Relaxed structures from a DFT study of P on S's site at the perfect screw dislocation in ZnS (F-43m)

They can include metastable forms and reference structures, such as a clean host or a free molecule. Learned potentials proposed many of the starting structures, and made any amorphous part.

The defect in the dipole's cell (PS287Zn288, net moment 1 μB), relaxed in r2SCAN:
576
Lattice="20.1315 -18.6379 1.9058 19.5898 18.6379 -1.9058 0 0 15.2456" pbc="T T T"
Zn 13.943 9.677 -0.689
Zn 27.187 9.735 -0.743
Zn 24.978 6.633 -0.646
S 24.98 8.966 -0.6
S 13.939 12.009 -0.641
S 22.779 5.847 -0.535
Zn 18.361 6.577 -0.53
S 18.362 8.91 -0.541
Zn 20.558 9.705 -0.512
S 20.549 12.036 -0.396
Zn 16.136 12.782 -0.44
Zn 22.743 12.832 -0.431
S 16.093 15.104 -0.187
S 22.698 15.161 -0.203
Zn 18.276 15.907 -0.132
S 1.883 -0.384 0.167
Zn 4.063 0.424 0.218
Zn 37.178 0.353 0.248
S 34.997 -0.45 0.345
Zn 11.921 -2.743 0.4
S 8.472 -0.351 0.411
S 4.035 2.749 0.445
S 29.618 -3.451 0.504
Zn 30.495 0.24 0.62
Zn 32.733 3.428 0.649
Zn 6.224 3.538 0.618
S 6.228 5.867 0.666
Zn 29.639 -5.778 0.761
S 32.71 5.769 0.789
S 30.542 2.594 0.86
Zn 8.436 6.616 0.884
Zn 10.633 9.733 0.943
Zn 28.299 6.598 1.029
Zn 9.795 -5.766 1.128
S 10.658 2.684 1.065
S 12.852 5.791 1.119
S 28.292 8.936 1.133
Zn 10.637 0.356 1.159
S 26.087 5.859 1.245
S 15.053 8.899 1.227
S 7.593 -6.564 1.31
Zn 12.866 3.452 1.268
Zn 26.086 3.53 1.298
Zn 15.054 6.565 1.277
Zn 23.868 9.733 1.322
S 9.809 -3.433 1.362
Zn 31.708 -2.676 1.415
S 17.285 2.686 1.444
S 19.472 5.815 1.383
Zn 21.668 6.61 1.373
S 21.67 8.943 1.387
Zn 17.253 9.678 1.362
S 28.338 -0.365 1.493
S 23.894 2.747 1.465
Zn 19.478 3.483 1.492
S 17.245 12.008 1.46
S 23.862 12.067 1.453
Zn 19.437 12.804 1.523
Zn 5.293 -2.667 1.637
S 15.129 -0.456 1.569
S 21.742 -0.384 1.741
Zn 17.315 0.355 1.657
Zn 23.923 0.423 1.694
Zn 21.577 15.936 1.732
S 19.392 15.13 1.751
S 19.66 -3.51 2.059
Zn 15.255 -2.762 2.074
Zn 21.844 -2.703 2.078
S 5.171 -0.36 2.106
S 38.307 -0.413 2.125
Zn 0.769 0.391 2.095
S 26.279 -3.454 2.222
Zn 19.753 -15.156 2.322
S 17.514 -6.638 2.347
Zn 19.704 -5.837 2.287
S 13.084 -3.558 2.312
Zn 28.455 -2.636 2.295
Zn 33.799 0.323 2.313
Zn 7.341 0.449 2.319
S 17.562 -15.954 2.37
S 19.745 -12.824 2.429
Zn 21.94 -12.028 2.441
S 21.939 -9.696 2.424
Zn 17.52 -8.968 2.447
S 24.127 -6.572 2.357
Zn 15.323 -12.09 2.535
Zn 24.136 -8.905 2.491
Zn 26.328 -5.79 2.468
S 33.851 2.671 2.524
S 7.338 2.768 2.536
S 15.324 -9.757 2.58
Zn 13.105 -5.874 2.554
P 31.652 -0.532 2.552
S 28.563 -9.685 2.678
S 30.756 -6.565 2.72
Zn 31.607 6.572 2.722
Zn 29.418 3.444 2.809
S 9.544 5.821 2.819
Zn 10.903 -8.925 2.865
Zn 9.542 3.485 2.926
S 29.408 5.788 2.897
S 11.739 8.929 2.878
S 10.903 -6.589 2.987
Zn 11.747 6.591 2.996
Zn 32.945 -5.813 3.138
Zn 13.941 9.69 3.11
Zn 27.187 9.735 3.065
S 13.933 12.028 3.146
Zn 6.474 -5.79 3.247
S 11.808 -0.519 3.216
S 13.971 2.657 3.205
S 27.203 2.754 3.187
S 16.163 5.788 3.198
Zn 24.978 6.632 3.163
S 24.98 8.965 3.21
Zn 16.167 3.452 3.327
S 22.779 5.847 3.275
Zn 18.361 6.578 3.281
S 18.362 8.911 3.27
Zn 20.558 9.705 3.3
S 32.921 -3.462 3.378
Zn 8.592 -2.622 3.422
Zn 13.983 0.314 3.425
Zn 27.217 0.437 3.419
S 20.592 2.718 3.41
Zn 22.783 3.516 3.367
S 20.549 12.036 3.415
Zn 16.134 12.787 3.365
Zn 22.743 12.832 3.381
S 6.423 -3.452 3.494
Zn 35.119 -2.725 3.639
S 18.441 -0.415 3.593
S 25.037 -0.362 3.613
Zn 20.626 0.39 3.623
S 16.096 15.109 3.616
S 22.698 15.161 3.608
Zn 18.279 15.909 3.678
Zn 18.548 -2.734 3.942
S 16.369 -3.543 3.999
S 22.964 -3.477 4.013
S 1.884 -0.383 3.978
Zn 4.063 0.425 4.029
Zn 25.148 -2.669 4.079
Zn 37.19 0.365 4.063
S 20.868 -15.919 4.215
S 20.817 -6.602 4.206
Zn 16.406 -5.867 4.249
Zn 23.01 -5.806 4.241
Zn 11.921 -2.744 4.211
S 8.472 -0.351 4.222
S 35.006 -0.431 4.158
Zn 16.452 -15.182 4.3
Zn 23.057 -15.12 4.26
S 23.052 -12.79 4.349
Zn 18.635 -12.059 4.342
Zn 20.828 -8.933 4.323
S 4.035 2.749 4.256
S 16.44 -12.849 4.424
S 18.633 -9.727 4.351
S 25.25 -9.67 4.413
S 14.216 -6.653 4.448
S 27.447 -6.561 4.406
S 29.66 -3.433 4.353
Zn 6.224 3.537 4.43
Zn 25.249 -12.002 4.463
Zn 14.216 -8.982 4.499
Zn 30.526 0.304 4.516
Zn 32.721 3.444 4.456
S 6.227 5.866 4.477
Zn 27.454 -8.898 4.557
Zn 29.646 -5.762 4.59
S 32.713 5.784 4.602
S 12.009 -9.729 4.74
S 30.521 2.661 4.677
Zn 8.434 6.613 4.696
Zn 28.3 6.599 4.831
Zn 10.631 9.722 4.757
Zn 9.795 -5.767 4.939
S 10.658 2.684 4.876
S 12.851 5.79 4.929
S 28.292 8.938 4.941
Zn 10.638 0.355 4.97
S 15.05 8.903 5.029
S 7.593 -6.564 5.12
Zn 12.866 3.452 5.078
Zn 26.087 3.53 5.104
S 26.088 5.859 5.053
Zn 15.053 6.568 5.084
Zn 23.868 9.733 5.133
S 9.809 -3.433 5.173
S 19.472 5.816 5.194
Zn 21.669 6.61 5.183
S 21.67 8.943 5.198
Zn 17.251 9.679 5.171
Zn 31.761 -2.712 5.33
S 28.337 -0.346 5.33
S 17.285 2.686 5.254
S 23.894 2.747 5.275
Zn 19.479 3.484 5.303
S 17.242 12.009 5.266
S 23.862 12.066 5.264
Zn 19.435 12.803 5.332
Zn 5.293 -2.667 5.448
S 15.129 -0.455 5.38
Zn 17.315 0.355 5.468
Zn 23.924 0.423 5.501
Zn 21.577 15.934 5.544
S 21.742 -0.383 5.551
S 19.392 15.129 5.561
S 19.66 -3.509 5.87
Zn 15.255 -2.761 5.885
Zn 21.844 -2.702 5.889
S 5.171 -0.361 5.917
S 38.309 -0.413 5.938
Zn 0.772 0.392 5.908
S 26.275 -3.453 6.033
Zn 19.759 -15.151 6.135
Zn 19.705 -5.836 6.099
S 13.084 -3.558 6.122
Zn 28.439 -2.611 6.098
Zn 33.841 0.317 6.113
Zn 7.341 0.448 6.13
S 17.568 -15.945 6.185
S 19.748 -12.82 6.241
S 21.941 -9.694 6.236
S 17.515 -6.635 6.159
S 24.129 -6.571 6.169
Zn 15.326 -12.084 6.346
Zn 21.942 -12.026 6.253
Zn 17.522 -8.966 6.259
Zn 24.138 -8.903 6.302
Zn 26.329 -5.788 6.28
S 33.834 2.658 6.33
S 7.338 2.767 6.347
S 15.326 -9.751 6.392
Zn 13.105 -5.873 6.365
S 31.66 -0.502 6.353
S 28.56 -9.689 6.49
S 30.761 -6.581 6.536
Zn 31.607 6.581 6.533
Zn 29.405 3.477 6.608
S 9.542 5.817 6.631
Zn 10.903 -8.924 6.675
Zn 9.541 3.482 6.737
S 29.403 5.814 6.714
S 11.739 8.918 6.691
S 10.903 -6.587 6.798
Zn 11.746 6.583 6.809
Zn 13.946 9.664 6.929
Zn 27.188 9.735 6.875
Zn 32.962 -5.862 6.965
S 11.808 -0.519 7.027
S 13.971 2.656 7.016
S 27.197 2.768 7.002
S 16.161 5.789 7.007
Zn 24.979 6.632 6.972
S 24.981 8.965 7.021
S 13.946 11.991 6.973
Zn 6.474 -5.791 7.058
Zn 16.167 3.453 7.137
S 22.78 5.847 7.086
Zn 18.36 6.578 7.092
S 18.36 8.912 7.079
Zn 20.557 9.704 7.11
S 32.944 -3.55 7.206
Zn 8.592 -2.623 7.234
Zn 13.984 0.314 7.236
Zn 27.198 0.449 7.219
S 20.592 2.719 7.221
Zn 22.784 3.517 7.177
S 20.547 12.036 7.226
Zn 16.137 12.775 7.18
Zn 22.743 12.831 7.192
S 6.423 -3.453 7.305
S 18.441 -0.414 7.404
S 25.026 -0.359 7.427
Zn 20.626 0.391 7.433
S 16.101 15.097 7.431
S 22.697 15.16 7.42
Zn 35.117 -2.755 7.452
Zn 18.281 15.904 7.49
S 16.368 -3.541 7.81
S 22.963 -3.476 7.824
Zn 18.547 -2.733 7.753
S 1.884 -0.385 7.79
Zn 4.064 0.424 7.841
Zn 25.147 -2.666 7.889
Zn 37.18 0.355 7.873
S 20.869 -15.919 8.027
S 20.817 -6.602 8.017
Zn 11.921 -2.743 8.022
S 34.994 -0.454 7.964
S 8.472 -0.351 8.033
Zn 16.441 -15.189 8.11
Zn 23.058 -15.12 8.072
Zn 20.828 -8.934 8.134
Zn 16.406 -5.865 8.06
Zn 23.01 -5.805 8.052
S 4.034 2.748 8.069
S 16.436 -12.854 8.236
S 23.052 -12.789 8.161
Zn 18.633 -12.062 8.153
S 18.633 -9.73 8.162
S 25.251 -9.669 8.224
S 27.451 -6.559 8.217
S 29.665 -3.429 8.156
Zn 6.223 3.536 8.242
Zn 25.249 -12.002 8.275
Zn 14.217 -8.978 8.311
S 14.217 -6.65 8.259
Zn 32.725 3.449 8.265
S 6.226 5.865 8.289
Zn 27.455 -8.896 8.369
Zn 29.652 -5.76 8.395
Zn 30.496 0.36 8.366
S 32.713 5.786 8.412
S 30.516 2.687 8.478
Zn 8.434 6.612 8.507
S 12.01 -9.721 8.552
Zn 28.295 6.611 8.647
Zn 10.631 9.719 8.566
Zn 9.795 -5.766 8.75
S 10.657 2.682 8.688
S 12.852 5.786 8.741
Zn 10.637 0.354 8.782
S 15.054 8.89 8.849
S 28.291 8.946 8.756
S 7.593 -6.564 8.931
Zn 12.866 3.448 8.89
Zn 26.082 3.537 8.916
S 26.086 5.865 8.867
Zn 15.055 6.558 8.899
Zn 23.869 9.732 8.944
S 9.809 -3.433 8.985
S 19.472 5.816 9.005
Zn 21.669 6.61 8.995
S 21.67 8.943 9.009
Zn 17.252 9.675 8.985
Zn 31.775 -2.739 9.114
S 28.331 -0.346 9.129
S 17.285 2.688 9.066
S 23.892 2.75 9.088
Zn 19.479 3.484 9.114
S 17.244 12.005 9.084
S 23.862 12.066 9.076
Zn 19.435 12.801 9.145
S 15.13 -0.454 9.192
Zn 5.293 -2.669 9.26
Zn 17.315 0.357 9.279
Zn 23.918 0.426 9.313
S 21.738 -0.383 9.363
S 19.391 15.128 9.375
Zn 21.576 15.933 9.356
S 19.658 -3.509 9.681
Zn 15.256 -2.76 9.697
Zn 21.841 -2.702 9.699
S 5.171 -0.362 9.729
S 38.306 -0.417 9.746
Zn 0.769 0.39 9.718
S 26.278 -3.45 9.841
Zn 19.752 -15.156 9.945
Zn 19.704 -5.836 9.909
S 13.085 -3.556 9.934
Zn 28.446 -2.618 9.906
Zn 33.846 0.314 9.917
Zn 7.341 0.447 9.942
S 17.56 -15.954 9.993
S 21.94 -9.695 10.047
S 17.515 -6.636 9.97
S 24.129 -6.57 9.979
S 19.745 -12.824 10.052
Zn 21.94 -12.028 10.064
Zn 17.523 -8.966 10.07
Zn 24.137 -8.904 10.113
Zn 26.33 -5.787 10.09
S 31.667 -0.518 10.123
S 33.833 2.654 10.137
Zn 15.327 -12.083 10.157
S 15.326 -9.751 10.203
Zn 13.106 -5.872 10.177
S 7.337 2.766 10.159
S 28.56 -9.691 10.301
S 30.762 -6.585 10.345
Zn 31.608 6.581 10.345
Zn 29.399 3.485 10.424
S 9.542 5.816 10.442
Zn 10.904 -8.92 10.488
Zn 9.54 3.481 10.549
S 29.403 5.818 10.527
S 11.739 8.917 10.502
S 10.903 -6.584 10.611
Zn 11.746 6.582 10.62
Zn 13.946 9.663 10.742
Zn 27.188 9.735 10.692
Zn 32.966 -5.873 10.774
S 11.807 -0.519 10.839
S 13.971 2.656 10.829
S 27.196 2.768 10.813
S 16.162 5.786 10.823
Zn 24.979 6.634 10.788
S 24.981 8.967 10.834
S 13.944 11.991 10.789
Zn 6.475 -5.792 10.87
S 22.78 5.848 10.899
Zn 18.36 6.577 10.904
S 18.361 8.91 10.894
Zn 20.558 9.704 10.922
S 32.948 -3.558 11.007
Zn 8.592 -2.623 11.046
Zn 13.983 0.314 11.049
Zn 27.196 0.45 11.027
S 20.593 2.719 11.034
Zn 16.168 3.451 10.95
Zn 22.784 3.518 10.991
S 20.548 12.035 11.039
Zn 16.135 12.776 10.994
Zn 22.743 12.831 11.004
S 6.423 -3.454 11.117
S 18.44 -0.415 11.216
S 25.026 -0.359 11.237
Zn 20.625 0.392 11.247
S 16.094 15.097 11.249
S 22.697 15.16 11.232
Zn 35.12 -2.762 11.262
Zn 18.275 15.903 11.303
S 16.369 -3.542 11.622
S 22.959 -3.477 11.633
Zn 18.548 -2.733 11.565
S 1.883 -0.386 11.601
Zn 25.142 -2.667 11.695
Zn 4.062 0.423 11.652
Zn 37.182 0.352 11.683
S 20.865 -15.921 11.838
S 20.816 -6.604 11.828
Zn 11.921 -2.743 11.834
S 34.996 -0.458 11.768
S 8.472 -0.351 11.845
Zn 16.441 -15.192 11.92
Zn 23.055 -15.121 11.883
Zn 20.827 -8.935 11.945
Zn 16.407 -5.865 11.872
Zn 23.009 -5.807 11.862
S 4.033 2.748 11.879
S 16.435 -12.857 12.046
S 23.05 -12.791 11.972
Zn 18.632 -12.064 11.965
S 18.632 -9.731 11.973
S 25.249 -9.671 12.036
S 27.448 -6.562 12.027
S 29.662 -3.435 11.962
Zn 25.247 -12.003 12.086
Zn 14.218 -8.978 12.122
S 14.217 -6.651 12.071
Zn 30.493 0.352 12.139
Zn 32.729 3.444 12.075
Zn 6.223 3.535 12.053
S 6.225 5.864 12.1
Zn 27.454 -8.899 12.179
Zn 29.65 -5.767 12.202
S 32.713 5.781 12.222
S 30.519 2.676 12.282
Zn 8.433 6.611 12.318
S 12.011 -9.721 12.364
Zn 10.631 9.716 12.376
S 10.658 2.683 12.5
Zn 28.3 6.599 12.468
Zn 9.795 -5.766 12.563
Zn 10.637 0.355 12.594
S 12.851 5.788 12.554
S 28.293 8.938 12.571
S 7.593 -6.564 12.745
Zn 12.866 3.45 12.702
Zn 26.088 3.535 12.732
S 26.088 5.863 12.681
Zn 15.054 6.562 12.713
S 15.052 8.896 12.666
S 9.809 -3.433 12.797
S 19.472 5.815 12.817
Zn 21.669 6.61 12.807
S 21.67 8.943 12.821
Zn 17.252 9.676 12.797
Zn 23.868 9.733 12.757
Zn 31.779 -2.766 12.91
S 28.334 -0.352 12.933
S 17.285 2.686 12.878
S 23.896 2.749 12.901
Zn 19.479 3.484 12.926
S 17.244 12.006 12.897
S 23.862 12.066 12.888
S 15.129 -0.455 13.004
Zn 19.435 12.803 12.957
Zn 5.293 -2.668 13.071
Zn 17.315 0.355 13.092
Zn 23.92 0.425 13.125
S 21.74 -0.384 13.175
S 19.391 15.129 13.187
Zn 21.576 15.935 13.167
S 19.66 -3.51 13.493
Zn 15.255 -2.761 13.509
Zn 21.844 -2.703 13.512
S 5.171 -0.361 13.54
Zn 0.768 0.389 13.529
S 26.266 -3.455 13.647
S 38.306 -0.417 13.557
Zn 19.704 -5.837 13.721
S 13.084 -3.557 13.746
Zn 28.433 -2.632 13.709
Zn 33.869 0.313 13.73
S 17.559 -15.956 13.804
Zn 19.751 -15.157 13.756
S 17.515 -6.637 13.781
S 24.125 -6.573 13.79
Zn 7.341 0.448 13.753
S 19.743 -12.826 13.864
Zn 21.938 -12.03 13.876
S 21.938 -9.697 13.859
Zn 17.522 -8.967 13.881
Zn 24.135 -8.906 13.924
Zn 26.325 -5.791 13.898
S 31.681 -0.529 13.882
S 33.835 2.651 13.947
Zn 15.327 -12.085 13.968
S 15.326 -9.753 14.014
Zn 13.105 -5.873 13.988
S 7.338 2.767 13.97
S 28.559 -9.692 14.112
S 30.76 -6.588 14.153
Zn 31.61 6.573 14.157
Zn 10.904 -8.923 14.301
Zn 29.42 3.45 14.251
S 9.543 5.82 14.254
S 29.41 5.79 14.344
S 11.739 8.925 14.315
S 10.903 -6.587 14.423
Zn 9.541 3.484 14.36
Zn 11.747 6.588 14.432
Zn 32.96 -5.869 14.586
S 13.97 2.656 14.641
S 27.205 2.762 14.627
S 16.162 5.787 14.635
Zn 6.474 -5.791 14.682
S 11.807 -0.519 14.65
S 32.932 -3.554 14.824
Zn 27.196 0.445 14.835
S 20.592 2.718 14.845
Zn 16.167 3.452 14.762
Zn 22.783 3.517 14.802
S 6.423 -3.453 14.928
Zn 8.592 -2.622 14.857
Zn 13.983 0.314 14.86
S 18.441 -0.416 15.028
S 25.03 -0.363 15.049
Zn 35.107 -2.747 15.078
Zn 20.626 0.391 15.059
S 16.369 -3.543 15.433
S 22.964 -3.477 15.447
Zn 18.547 -2.734 15.377
Zn 25.151 -2.672 15.514
S 20.866 -15.921 15.648
S 20.816 -6.604 15.64
Zn 16.443 -15.192 15.733
Zn 23.055 -15.122 15.694
Zn 16.406 -5.867 15.683
Zn 23.009 -5.807 15.675
S 23.05 -12.792 15.784
Zn 18.631 -12.065 15.777
S 18.631 -9.732 15.785
S 25.247 -9.673 15.847
Zn 20.826 -8.935 15.757
S 27.439 -6.568 15.837
S 16.434 -12.858 15.858
Zn 25.246 -12.005 15.898
Zn 14.216 -8.982 15.933
S 14.216 -6.653 15.882
Zn 27.451 -8.903 15.991
S 12.01 -9.729 16.175
